Simulation summary

hexagonal Ti [P6₃/mmc], substitutional nickel dopant | DFT (r2SCAN) | local magnetic moment on Ni: 0 μ_B | relaxation volume: -8.6 Å^3 | d_min(Ni-Ti): 2.78 Å